Calculated properties

rhombohedral Bi₆GeTe₁₀ [R-3m] by r2SCAN + SOC (remark: The undoped crystal's own electrons and holes change the coefficient by 10 μV/K or more up to 10¹⁹ per cm³ at 300 K, up to 10²⁰ at 600 K and up to 10²⁰ at 900 K, and the second set's often at heavier doping and lower temperature too. Those values, of which some even have their sign reversed, hang on the gap, and on giving electrons and holes the same relaxation time. r2SCAN usually makes a gap too narrow. HSE06 gives these bands a gap of 0.02 eV) -> Seebeck coefficient along c at zero doping and T = 300 K 304 μV K⁻¹, Seebeck coefficient along c at zero doping and T = 600 K 268 μV K⁻¹
monoclinic Cu₂ZrTeSeS [C2/m] by HSE06 + SOC -> 300 K undoped thermopower along the axis of third-highest σ -750 μV K⁻¹
hexagonal ZnTe [P6₃mc] by r2SCAN + SOC -> Seebeck coefficient along c at zero doping and T = 900 K -573 μV K⁻¹
trigonal ordered Cd₀.₂Zn₀.₈Te [P3m1] by r2SCAN + SOC -> undoped thermopower at 600 K with ∇T along a -480 μV K⁻¹, undoped thermopower at 900 K with ∇T along a -383 μV K⁻¹, Seebeck coefficient along c at zero doping and T = 900 K -726 μV K⁻¹
tetragonal ordered Mg₀.₂Hg₀.₈S [I-4m2] by HSE06 + SOC -> undoped thermopower at 600 K with ∇T along a -562 μV K⁻¹, undoped thermopower at 900 K with ∇T along a -366 μV K⁻¹, Seebeck coefficient along c at zero doping and T = 600 K -744 μV K⁻¹, Seebeck coefficient along c at zero doping and T = 900 K -508 μV K⁻¹
orthorhombic Cu₂ZnGeSe₂S₂ [Fmm2] by HSE06 + SOC -> undoped Seebeck coefficient at 600 K -488 μV K⁻¹, undoped Seebeck coefficient at 900 K -320 μV K⁻¹
tetragonal Ba₅Bi₂OTe [P4/mmm] by HSE06 + SOC -> undoped thermopower at 300 K with ∇T along a 196 μV K⁻¹, undoped thermopower at 600 K with ∇T along a 119 μV K⁻¹, undoped thermopower at 900 K with ∇T along a 82 μV K⁻¹, Seebeck coefficient along c at zero doping and T = 300 K -473 μV K⁻¹, Seebeck coefficient along c at zero doping and T = 600 K -378 μV K⁻¹, Seebeck coefficient along c at zero doping and T = 900 K -275 μV K⁻¹
monoclinic Ag₂ZnSnTeS₃ [Cm] by r2SCAN + SOC (remark: The undoped crystal's own electrons and holes change the coefficient by 10 μV/K or more up to 10¹⁹ per cm³ at 600 K and up to 10²⁰ at 900 K, and the second set's often at heavier doping and lower temperature too. Those values, of which some even have their sign reversed, hang on the gap, and on giving electrons and holes the same relaxation time. r2SCAN usually makes a gap too narrow. HSE06 gives these bands a gap of 0.89 eV) -> undoped Seebeck coefficient along the best-conducting direction at 300 K -90 μV K⁻¹
hexagonal ScAl₃C₃ [P6₃/mmc] by HSE06 + SOC -> undoped Seebeck coefficient at 900 K -58 μV K⁻¹
tetragonal HfSiTe [P4/nmm] by HSE06 + SOC -> undoped Seebeck coefficient at 300 K -1 μV K⁻¹
tetragonal Mg₂HgZn₂Se₅ [I-4m2] by HSE06 + SOC -> undoped Seebeck coefficient at 900 K -748 μV K⁻¹
CaGa2P2 [P63/mmc] by r2SCAN + SOC (remark: The undoped crystal's own electrons and holes change the coefficient by 10 μV/K or more up to 10¹⁸ per cm³ at 600 K and up to 10¹⁹ at 900 K, and the second set's often at heavier doping and lower temperature too. Those values hang on the gap, and on giving electrons and holes the same relaxation time. r2SCAN usually makes a gap too narrow. HSE06 gives these bands a gap of 0.76 eV) -> undoped Seebeck coefficient at 900 K -4 μV K⁻¹
tetragonal BaCdSbF [P4/nmm] by HSE06 + SOC -> undoped Seebeck coefficient at 300 K -364 μV K⁻¹
monoclinic Ba₂ZrTaS₆ [P2₁/c] by HSE06 + SOC -> undoped Seebeck coefficient along the best-conducting direction at 300 K -8 μV K⁻¹, intrinsic S at T = 300 K along the principal axis with the second-largest σ -9 μV K⁻¹
hexagonal ordered W₀.₇₅Mo₀.₂₅S₂ [P-6m2] by r2SCAN + SOC (remark: The undoped crystal's own electrons and holes change the coefficient by 10 μV/K or more up to 10¹⁸ per cm³ at 900 K, and the second set's often at heavier doping and lower temperature too. Those values hang on the gap, and on giving electrons and holes the same relaxation time. r2SCAN usually makes a gap too narrow. HSE06 gives these bands a gap of 1.29 eV) -> undoped thermopower at 600 K with ∇T along a -109 μV K⁻¹, Seebeck coefficient along c at zero doping and T = 600 K 474 μV K⁻¹, Seebeck coefficient along c at zero doping and T = 900 K 302 μV K⁻¹
skippenite (Bi₂TeSe₂) [R-3m] by HSE06 + SOC -> undoped Seebeck coefficient at 900 K -50 μV K⁻¹
monoclinic BaRh₂Si₉ [C2/c] by HSE06 + SOC -> undoped Seebeck coefficient at 900 K 88 μV K⁻¹
Dy3AlC [Pm-3m] by hybrid DFT (HSE06) -> undoped Seebeck coefficient at 300 K -32 μV K⁻¹, undoped Seebeck coefficient at 600 K -28 μV K⁻¹, undoped Seebeck coefficient at 900 K -21 μV K⁻¹
cinnabar-type HgTe by r2SCAN + SOC (remark: The undoped crystal's own electrons and holes change the coefficient by 10 μV/K or more up to 10¹⁸ per cm³ at 600 K and up to 10¹⁹ at 900 K, and the second set's often at heavier doping and lower temperature too. Those values, of which some even have their sign reversed, hang on the gap, and on giving electrons and holes the same relaxation time. r2SCAN usually makes a gap too narrow. HSE06 gives these bands a gap of 0.89 eV) -> undoped thermopower at 300 K with ∇T along a -459 μV K⁻¹, Seebeck coefficient along c at zero doping and T = 300 K -1037 μV K⁻¹
trigonal Sr₂Zn₂O₂TeS [P3m1] by HSE06 + SOC -> undoped thermopower at 600 K with ∇T along a -14 μV K⁻¹, Seebeck coefficient along c at zero doping and T = 600 K -1220 μV K⁻¹
inverse perovskite Sr₃GeO [Pnma] by r2SCAN + SOC (remark: The undoped crystal's own electrons and holes change the coefficient by 10 μV/K or more up to 10¹⁸ per cm³ at 600 K and up to 10¹⁹ at 900 K, and the second set's often at heavier doping and lower temperature too. Those values hang on the gap, and on giving electrons and holes the same relaxation time. r2SCAN usually makes a gap too narrow. HSE06 gives these bands a gap of 0.70 eV) -> undoped thermopower at 900 K with ∇T along a -2 μV K⁻¹, Seebeck coefficient along c at zero doping and T = 900 K 33 μV K⁻¹
wurtz-kesterite Li₂ZnSnSe₄ by r2SCAN + SOC -> undoped Seebeck coefficient at 900 K -330 μV K⁻¹
tetragonal La₂AgCuO₂S₂ [P-4m2] by r2SCAN + SOC -> undoped thermopower at 900 K with ∇T along a -486 μV K⁻¹, Seebeck coefficient along c at zero doping and T = 900 K -887 μV K⁻¹
monoclinic Ba₅SrTe₆ [C2/m] by HSE06 + SOC -> undoped Seebeck coefficient at 900 K -311 μV K⁻¹
tetragonal Ag₃InAl₂Se₆ [I-4] by HSE06 + SOC -> undoped thermopower at 900 K with ∇T along a -812 μV K⁻¹, Seebeck coefficient along c at zero doping and T = 900 K -841 μV K⁻¹
orthorhombic BaSi₂ by HSE06 + SOC -> intrinsic Seebeck coefficient along the b axis at 600 K -449 μV K⁻¹
Rb2SnAs2 [Ibam] by HSE06 + SOC -> undoped thermopower at 900 K with ∇T along a -673 μV K⁻¹, intrinsic Seebeck coefficient along the b axis at 900 K -592 μV K⁻¹, Seebeck coefficient along c at zero doping and T = 900 K -647 μV K⁻¹
orthorhombic IrSe₂ [Pnma] by r2SCAN + SOC (remark: The undoped crystal's own electrons and holes change the coefficient by 10 μV/K or more up to 10²¹ per cm³ at 300 K, up to 10²¹ at 600 K and up to 10²¹ at 900 K, and the second set's often at heavier doping and lower temperature too. Those values hang on the overlap, and on giving electrons and holes the same relaxation time. r2SCAN can close a real gap) -> Seebeck coefficient along c at zero doping and T = 300 K -18 μV K⁻¹
tetragonal Ba₂AgCuS₂F₂ [P-4m2] by r2SCAN + SOC -> undoped Seebeck coefficient at 900 K -641 μV K⁻¹
orthorhombic Sr₃Al₂Si₂ [Immm] by r2SCAN + SOC (remark: The undoped crystal's own electrons and holes change the coefficient by 10 μV/K or more up to 10²¹ per cm³ at 300 K, up to 10²¹ at 600 K and up to 10²¹ at 900 K, and the second set's often at heavier doping and lower temperature too. Those values, of which some even have their sign reversed, hang on the overlap, and on giving electrons and holes the same relaxation time. r2SCAN can close a real gap. HSE06 gives these bands no gap) -> intrinsic Seebeck coefficient along the b axis at 300 K 9 μV K⁻¹
tetragonal Ba₃Bi₂O₆ [I4/mmm] by r2SCAN + SOC (remark: The undoped crystal's own electrons and holes change the coefficient by 10 μV/K or more up to 10¹⁸ per cm³ at 600 K and up to 10¹⁹ at 900 K, and the second set's often at heavier doping and lower temperature too. Those values hang on the gap, and on giving electrons and holes the same relaxation time. r2SCAN usually makes a gap too narrow. HSE06 gives these bands a gap of 1.00 eV) -> undoped Seebeck coefficient at 300 K 419 μV K⁻¹
TlInS₂-III [P6₃/mmc] by r2SCAN + SOC (remark: The undoped crystal's own electrons and holes change the coefficient by 10 μV/K or more up to 10¹⁸ per cm³ at 600 K and up to 10¹⁹ at 900 K, and the second set's often at heavier doping and lower temperature too. Those values hang on the gap, and on giving electrons and holes the same relaxation time. r2SCAN usually makes a gap too narrow. HSE06 gives these bands a gap of 0.82 eV) -> undoped Seebeck coefficient at 900 K -48 μV K⁻¹